According to r²SCAN with spin–orbit coupling, AlP2O6F in C2/c, No. 15 has a magnitude of the valence-band spin splitting of 0.00 meV, an α (VB spin splitting) of 0.00 eV Å, a conduction band spin-splitting energy of 0.00 meV and a linear spin-splitting coefficient of the conduction band of 0.00 eV Å. According to r²SCAN with spin–orbit coupling, NaInSn2F8 in P2/m, No. 10 has a magnitude of the valence-band spin splitting of 0.00 meV, an α (VB spin splitting) of 0.00 eV Å, a conduction band spin-splitting energy of 0.00 meV and a linear spin-splitting coefficient of the conduction band of 0.00 eV Å. At the r²SCAN with spin–orbit coupling level, Ca7RuN6 in Pbcn, No. 60 shows a magnitude of the valence-band spin splitting of 0.00 meV, an α (VB spin splitting) of 0.00 eV Å, a conduction band spin-splitting energy of 0.00 meV and a linear spin-splitting coefficient of the conduction band of 0.00 eV Å. At the r²SCAN with spin–orbit coupling level, C10H10N4O6 in Fdd2, No. 43 shows a magnitude of the valence-band spin splitting of 0.00 meV and a conduction band spin-splitting energy of 0.00 meV. According to r²SCAN with spin–orbit coupling, LaSeCl in Pnma, No. 62 has a magnitude of the valence-band spin splitting of 0.00 meV, an α (VB spin splitting) of 0.00 eV Å, a conduction band spin-splitting energy of 0.00 meV and a linear spin-splitting coefficient of the conduction band of 0.00 eV Å. According to r²SCAN with spin–orbit coupling, C11H10O2 in P21, No. 4 has a magnitude of the valence-band spin splitting of 0.00 meV and a conduction band spin-splitting energy of 0.00 meV. According to r²SCAN with spin–orbit coupling, thallous oxalate in P21/c, No. 14 has a magnitude of the valence-band spin splitting of 0.00 meV, an α (VB spin splitting) of 0.00 eV Å, a conduction band spin-splitting energy of 0.00 meV and a linear spin-splitting coefficient of the conduction band of 0.00 eV Å. At the r²SCAN with spin–orbit coupling level, MgCd2Te3 in Cc, No. 9 shows a magnitude of the valence-band spin splitting of 0.00 meV, an α (VB spin splitting) of 0.05 eV Å and a conduction band spin-splitting energy of 0.00 meV. At the r²SCAN with spin–orbit coupling level, CaZn3F8 in Cm, No. 8 shows a magnitude of the valence-band spin splitting of 3 meV and a conduction band spin-splitting energy of 0.00 meV. At the r²SCAN with spin–orbit coupling level, K2TiBr4Cl2 in C2/m, No. 12 shows a magnitude of the valence-band spin splitting of 0.00 meV, an α (VB spin splitting) of 0.00 eV Å, a conduction band spin-splitting energy of 0.00 meV and a linear spin-splitting coefficient of the conduction band of 0.00 eV Å. According to r²SCAN with spin–orbit coupling, AcCuOS in P4/nmm, No. 129 has a magnitude of the valence-band spin splitting of 0.00 meV, an α (VB spin splitting) of 0.00 eV Å, a conduction band spin-splitting energy of 0.00 meV and a linear spin-splitting coefficient of the conduction band of 0.00 eV Å. At the r²SCAN with spin–orbit coupling level, LaSb3Te6 in P21/m, No. 11 shows a magnitude of the valence-band spin splitting of 0.00 meV, an α (VB spin splitting) of 0.00 eV Å, a conduction band spin-splitting energy of 0.00 meV and a linear spin-splitting coefficient of the conduction band of 0.00 eV Å.